DFT results

| Crystal | Space group | Theory | Remark | Polycrystalline shear wave velocity [km s⁻¹] | Elastic Debye temperature θ_D [K] |
|---|---|---|---|---|---|
| Ta5MoIr6 | Pm | MACE-MPA-0 (machine-learned potential) | - | 2.294 | 304.8 |
| orthorhombic Co-Cu-Ag-Al compound Co2CuAgAl4 | C222, #21 | EAM (force field) | doubtful: it relaxed to a cell whose proportions differ from the given one's by over 8% | 2.774 | 377.3 |
| Sr6N2BiSb | Fm-3m | r²SCAN | - | 2.807 | 301.9 |
| monoclinic Ti4SiGeW2C8 | Cm, #8 | PET-MAD-S 1.6 (machine-learned potential) | - | 3.664 | 523.3 |
| Be3CuS4 | P-43m | MACE-MPA-0 (machine-learned potential) | - | 3.265 | 436.2 |
| orthorhombic Ga8S8Te3Se | Pmm2, #25 | PET-OMat-S (machine-learned potential) | - | 2.136 | 235.0 |
| trigonal Co-Pd compound Co4Pd | P-3m1, #164 | PBEsol | - | 3.248 | 480.2 |
| monoclinic Sn2TiPtS4Te4 | Cm, #8 | PET-MAD-S 1.6 (machine-learned potential) | - | 1.601 | 179.0 |
| RbKZrCl6 | I-4 | r²SCAN | - | 1.357 | 146.9 |
| triclinic BiSbAsP | P1, #1 | MACE-MPA-0 (machine-learned potential) | - | 1.476 | 163.9 |
| monoclinic Zr2Ta4Mo2Si3Ge | C2, #5 | PET-OMAD-S (machine-learned potential) | - | 2.906 | 380.4 |
| Cd2Ir2AlSn3 | Cm | PET-MAD-S 1.6 (machine-learned potential) | - | 2.033 | 250.4 |
| triclinic FrCs3H4O4 | P1, #1 | PET-MAD-S 1.6 (machine-learned potential) | - | 1.557 | 193.6 |
| orthorhombic Zr-Zn-Al-Sn compound Zr4Zn6AlSn5 | Fmmm, #69 | SevenNet-l3i5 (machine-learned potential) | - | 1.615 | 202.2 |
| monoclinic K4AuCuAsP | Cm, #8 | r²SCAN | - | 1.794 | 197.0 |
| monoclinic Cd3SSeTe | Cc, #9 | PBEsol | - | 1.649 | 180.5 |